DFT results

* bare TaN(100) in the cubic structure following hydrogen adsorption, 5.2 × 10¹⁴ cm⁻² H added, reaction H(g) → H(surface), 0.77 nm² cell: rev-vdW-DF2//r2SCAN+rVV10 (remark: not checked against measurements; r2SCAN+rVV10's magnetism here may be an artefact; the slab may be too thin; the starting surface has a lower form) avg. reaction energy, zero to current coverage -2.71 eV
* Ge(100)-(2×1) + 1 Cl per dimer atom + 18.8 O/nm², reaction 1/2 O2(g) → O(surface), 1.28 nm² cell: r2SCAN+rVV10 (remark: this method missed its lab check on metals; a rebuilt layer, which a real surface needn't reach) avg. reaction energy, zero to current coverage -2.56 eV, interval-averaged reaction energy (coverage from 12.5/nm² to the current coverage) -2.54 eV
* diamond(111), with one H on each top C atom, after replacing 18.3 H per nm² by Cl, reaction H(surface) + 1/2 Cl2(g) → Cl(surface) + 1/2 H2(g), 0.88 nm² cell: HSE06//r2SCAN+rVV10 (remark: r2SCAN+rVV10 missed its lab check on metals; a rebuilt layer, which a real surface needn't reach) avg. reaction energy, zero to current coverage 1.45 eV
* rearranged form of fluorinated α-Al2O3(1-102), with terminal F and bridging F, after adsorbing 6.6 HF per nm², reaction HF(g) → HF(surface, split or whole), 1.22 nm² cell: r2SCAN+rVV10 (remark: not checked against measurements; a rebuilt layer, which a real surface needn't reach) avg. reaction energy, zero to current coverage -1.33 eV, interval-averaged reaction energy (coverage from 4.9/nm² to the current coverage) -0.84 eV
* Si(111)–OH (one OH per topmost Si) after Cl substitution at 2.6 sites per nm², reaction OH(surface) + HCl(g) → Cl(surface) + H2O(g), 1.15 nm² cell: HSE06//r2SCAN+rVV10 (remark: r2SCAN+rVV10 missed its lab check on metals) avg. reaction energy, zero to current coverage -0.16 eV, interval-averaged reaction energy (coverage from 0.9/nm² to the current coverage) -0.16 eV
* rearranged bare C54-TiSi2(001) carrying 5.1 adsorbed O per nm², reaction H2O(g) → O(surface) + H2(g), 1.57 nm² cell: RPBE//r2SCAN+rVV10 (remark: not checked against measurements; a rebuilt layer, which a real surface needn't reach) avg. reaction energy, zero to current coverage -1.18 eV
* F adsorbed on clean Cu(100), coverage 15.8 nm⁻², reaction 1/2 F2(g) → F(surface), 1.01 nm² cell: rev-vdW-DF2//r2SCAN+rVV10 (remark: r2SCAN+rVV10 missed its lab check; a rebuilt layer, which a real surface needn't reach) avg. reaction energy, zero to current coverage -2.62 eV, interval-averaged reaction energy (coverage from 11.8/nm² to the current coverage) -2.25 eV
* H adsorbed on clean Rh(100), coverage 0.9 nm⁻², reaction H(g) → H(surface), 1.15 nm² cell: rev-vdW-DF2//r2SCAN+rVV10 (remark: r2SCAN+rVV10 missed its lab check) avg. reaction energy, zero to current coverage -2.94 eV
* F/O/W(110) (14.2 F nm⁻² adsorbed after ½ ML O in threefold hollows with 2×1 order), reaction HF(g) → F(surface) + 1/2 H2(g), 1.13 nm² cell: RPBE//r2SCAN+rVV10 (remark: r2SCAN+rVV10 missed its lab check; a rebuilt layer, which a real surface needn't reach) avg. reaction energy, zero to current coverage -0.46 eV
* H-covered ZrN(100) at a coverage of 14.3 H atoms/nm², starting from the clean surface, reaction H(g) → H(surface), 0.84 nm² cell: r2SCAN+rVV10 (remark: not checked against measurements; a rebuilt layer, which a real surface needn't reach) avg. reaction energy, zero to current coverage -2.47 eV
* SrO-terminated tetragonal SrTiO3(001), hydroxylated and reconstructed, with bridging OH (two Sr each) and lattice OH, plus 0.8 adsorbed HCl per nm², reaction HCl(g) → HCl(surface, split or whole), 1.21 nm² cell: RPBE//r2SCAN+rVV10 (remark: not checked against measurements; a rebuilt layer, which a real surface needn't reach) avg. reaction energy, zero to current coverage -1.54 eV
* initially bare rutile TiO2(110), after replacing 7.8 O per nm² by S, reaction O(surface) + 1/2 S2(g) → S(surface) + 1/2 O2(g), 1.15 nm² cell: r2SCAN+rVV10 (remark: not checked against measurements; sensitive to the slab's thickness) avg. reaction energy, zero to current coverage 2.33 eV
* α-quartz SiO2(0001) with 9.7 F per nm², after adsorption of 4.2 HF per nm², reaction HF(g) → HF(surface, split or whole), 1.44 nm² cell: rev-vdW-DF2//r2SCAN+rVV10 (remark: not checked against measurements; a rebuilt layer, which a real surface needn't reach) avg. reaction energy, zero to current coverage -0.53 eV, interval-averaged reaction energy (coverage from 2.8/nm² to the current coverage) -0.57 eV
* initially bare Si0.5Ge0.5(100), with buckled dimers (p(2×2)), after adsorbing 0.8 O per nm², reaction H2O(g) → O(surface) + H2(g), 1.23 nm² cell: HSE06//r2SCAN+rVV10 (remark: r2SCAN+rVV10 missed its lab check on metals; a rebuilt layer, which a real surface needn't reach; one random arrangement of the alloy) avg. reaction energy, zero to current coverage -1.04 eV
* Br adsorbed on clean Nb(110), coverage 4.3 nm⁻², reaction 1/2 Br2(g) → Br(surface), 0.92 nm² cell: rev-vdW-DF2//r2SCAN+rVV10 (remark: r2SCAN+rVV10 missed its lab check) avg. reaction energy, zero to current coverage -3.16 eV, interval-averaged reaction energy (coverage from 3.3/nm² to the current coverage) -2.97 eV
* rearranged form of fluorinated hexagonal La2O3(0001), with F, after adsorbing 0.8 HF per nm², reaction HF(g) → HF(surface, split or whole), 1.20 nm² cell: RPBE//r2SCAN+rVV10 (remark: not checked against measurements; a rebuilt layer, which a real surface needn't reach) avg. reaction energy, zero to current coverage -0.45 eV
* initially bare 4H-SiC(11-20) slab + 7.5 Br nm⁻², reaction 1/2 Br2(g) → Br(surface), 1.07 nm² cell: r2SCAN+rVV10 (remark: this method missed its lab check on metals) avg. reaction energy, zero to current coverage -1.90 eV, interval-averaged reaction energy (coverage from 3.7/nm² to the current coverage) -1.80 eV
* Br adsorbed on clean Ir(100), coverage 10.2 nm⁻², reaction Br(g) → Br(surface), 1.18 nm² cell: rev-vdW-DF2//r2SCAN+rVV10 (remark: r2SCAN+rVV10 missed its lab check) avg. reaction energy, zero to current coverage -2.69 eV
* CoSi2(111) (Si/Co/Si trilayer termination) + 8.2 S/nm² (adsorbed on the bare surface), reaction S(g) → S(surface), 1.10 nm² cell: r2SCAN+rVV10 (remark: not checked against measurements; a rebuilt layer, which a real surface needn't reach) avg. reaction energy, zero to current coverage -4.56 eV
* GaN(0001) carrying 0.75 F per outermost Ga atom, with 1.0 N/nm² each replaced by 3 F, reaction N(surface) + 3 HF(g) → 3 F(surface) + NH3(g), 1.05 nm² cell: r2SCAN+rVV10 (remark: not checked against measurements; a rebuilt layer, which a real surface needn't reach; the polar slab has an unscreened field) avg. reaction energy, zero to current coverage -3.36 eV
* Cl adsorbed on clean Co(0001), coverage 4.8 nm⁻², reaction HCl(g) → Cl(surface) + 1/2 H2(g), 0.63 nm² cell: r2SCAN+rVV10 (remark: this method missed its lab check) avg. reaction energy, zero to current coverage -1.71 eV
* β-Si3N4(10-10) with 4.5 NH2 and 4.5 NH per nm², after replacing 3.0 NH2 per nm² by Br, reaction NH2(surface) + HBr(g) → Br(surface) + NH3(g), 1.32 nm² cell: rev-vdW-DF2//r2SCAN+rVV10 (remark: not checked against measurements) avg. reaction energy, zero to current coverage -0.07 eV, interval-averaged reaction energy (coverage from 1.5/nm² to the current coverage) 0.02 eV
* O-covered GaAs(110) at a coverage of 8.9 O atoms/nm², starting from the clean surface, reaction 1/2 O2(g) → O(surface), 1.35 nm² cell: r2SCAN+rVV10 (remark: this method missed its lab check on metals; a rebuilt layer, which a real surface needn't reach) avg. reaction energy, zero to current coverage -2.59 eV, interval-averaged reaction energy (coverage from 4.4/nm² to the current coverage) -2.57 eV
* clean (110) surface of rutile-phase GeO2 following HBr adsorption to a coverage of 1.9 molecules/nm², reaction HBr(g) → HBr(surface, split or whole), 1.07 nm² cell: HSE06//r2SCAN+rVV10 (remark: not checked against measurements; sensitive to the slab's thickness) avg. reaction energy, zero to current coverage -1.56 eV, interval-averaged reaction energy (coverage from 0.9/nm² to the current coverage) -1.56 eV
* initially bare Ag(100), after adsorbing 24.1 F per nm², reaction F(g) → F(surface), 1.33 nm² cell: RPBE//r2SCAN+rVV10 (remark: r2SCAN+rVV10 missed its lab check; a rebuilt layer, which a real surface needn't reach) avg. reaction energy, zero to current coverage -2.92 eV
* initially bare bixbyite Y2O3(111), after replacing 1.5 O per nm² by 2 Br each, reaction O(surface) + 2 HBr(g) → 2 Br(surface) + H2O(g), 1.94 nm² cell: RPBE//r2SCAN+rVV10 (remark: not checked against measurements) avg. reaction energy, zero to current coverage -2.84 eV, interval-averaged reaction energy (coverage from 0.5/nm² to the current coverage) -2.76 eV
* S adsorbed on clean Al(100), coverage 0.8 nm⁻², reaction H2S(g) → S(surface) + H2(g), 1.27 nm² cell: r2SCAN+rVV10 (remark: this method missed its lab check) avg. reaction energy, zero to current coverage -1.60 eV
* Cl adsorbed on clean Ta(110), coverage 4.3 nm⁻², reaction 1/2 Cl2(g) → Cl(surface), 0.92 nm² cell: RPBE//r2SCAN+rVV10 (remark: r2SCAN+rVV10 missed its lab check) avg. reaction energy, zero to current coverage -2.88 eV, interval-averaged reaction energy (coverage from 3.3/nm² to the current coverage) -2.62 eV
* S adsorbed on clean Mo(211), coverage 16.5 nm⁻², reaction S(g) → S(surface), 0.97 nm² cell: r2SCAN+rVV10 (remark: this method missed its lab check; a rebuilt layer, which a real surface needn't reach; r2SCAN+rVV10's magnetism here may be an artefact) avg. reaction energy, zero to current coverage -5.01 eV
* F adsorbed on clean Pd(111), coverage 11.4 nm⁻², reaction F(g) → F(surface), 0.79 nm² cell: RPBE//r2SCAN+rVV10 (remark: r2SCAN+rVV10 missed its lab check; a rebuilt layer, which a real surface needn't reach; its electronic state is in doubt; r2SCAN+rVV10's magnetism here may be an artefact) avg. reaction energy, zero to current coverage -2.64 eV
* Cu2O(111), initially unterminated, after 2.4 O/nm² were exchanged for 2 Cl each, reaction O(surface) + Cl2(g) → 2 Cl(surface) + 1/2 O2(g), 1.24 nm² cell: HSE06//r2SCAN+rVV10 (remark: not checked against measurements; a rebuilt layer, which a real surface needn't reach; its electronic state is in doubt) avg. reaction energy, zero to current coverage -1.64 eV
* H-covered InP(110) at a coverage of 12.2 H atoms/nm², starting from the clean surface, reaction 1/2 H2(g) → H(surface), 1.47 nm² cell: r2SCAN+rVV10 (remark: this method missed its lab check on metals; a rebuilt layer, which a real surface needn't reach) interval-averaged reaction energy (coverage from 10.9/nm² to the current coverage) 0.37 eV